Calculated properties

Within DFT (PBE), monoclinic Li₂VCrO₄ in C2/m, no. 12 (+3% axial strain in the [001] direction) is found to have an average volume per atom of 9.0 Å^3/atom.
orthorhombic W₃C (tritungsten carbide) in Pnma, no. 62 was studied in DFT (PBEsol), where its electronic density of states near the Fermi level (within about 0.4 eV) equals 0.437 states/eV per atom.
trigonal CrTiTaN₃ in P3̄m1, no. 164 was studied in DFT-LDA (remark: doubtful: it includes the strain energy of another functional's geometry), where its formation energy from the elements equals -1.38 eV atom⁻¹.
orthorhombic Er₂Cr₃Pd₂ in Cmcm, no. 63 was studied in DFT (PBE), where its formation energy from the elements equals 0.01 eV atom⁻¹.
monoclinic indium monoselenide was studied in PBE+D3(BJ), where its effective mass of electrons equals 0.22 mₑ. In experiments on InSe (phase not stated), the electron mass is 0.143 m_e.
RuCo4Cu in C2/m was studied in DFT (PBEsol), where its net spin moment equals 1.02 μB/atom.
rhombohedral NiCoO₂ in R3̄m, no. 166 was studied in MACE-MPA-0 (machine-learned potential), where its average volume per atom equals 10.5 Å^3/atom.
Within DFT (PBEsol), orthorhombic CaCdZn₂O₄ in Amm2, no. 38 is found to have an average volume per atom of 14.7 Å^3/atom.
Within r2SCAN meta-GGA, Y2SeTe2 in P-6m2 is found to have a formation energy from the elements of -1.64 eV atom⁻¹.
Pt2IrNiSi4 in Pm (+1.5% uniaxial strain along [001]) was studied in DFT (PBE), where its electronic density of states near the Fermi level (within about 0.2 eV) equals 0.258 states/eV per atom, its strain energy per atom equals 2.021 meV per atom and its tension-positive uniaxial stress equals 3.014 GPa.
Within SevenNet-l3i5 (machine-learned potential), rhombohedral Hf₂ZrSnS₈ in R3m, no. 160 is found to have a bulk modulus B of 63 GPa.
HfZrGe2O8 in P-4m2 was studied in MACE-MPA-0 (machine-learned potential), where its average volume per atom equals 10.9 Å^3/atom.